PBEsol ΔSCF on r2SCAN+rVV10 geometries predicts that a surface Mo atom (bonded to 2 H and 10 Mo; level with the adsorbate-free surface's top heavy atom; one of 2 alike) beside reacted H2 (split into 2 × H (on Mo)) on Mo(110) (clean surface) (0.89 nm⁻² coverage) (remark: other products may be lower) has a Mo 3d5/2 core-level binding energy relative to E_F (calibrated against one experimental peak) of 227.80 eV and a Mo 3d5/2 BE shift from the substrate signal of -0.10 eV.